First-principles data

Task: estimate the rev-vdW-DF2 result for BOC(CH<sub>3</sub>)(CHC(CH<sub>3</sub>)(O))(ads) on Rh(211).
Answer: shortest B-Rh distance (adsorbate B, surface Rh) 2.18 Å, shortest C-Rh distance (adsorbate C, surface Rh) 2.12 Å, shortest O-Rh distance (adsorbate O, surface Rh) 2.13 Å, intramolecular B–O bond length of the adsorbed species 1.38 Å, longest O-C bond length in the adsorbate 1.43 Å and longest C–C bond in the adsorbed species 1.51 Å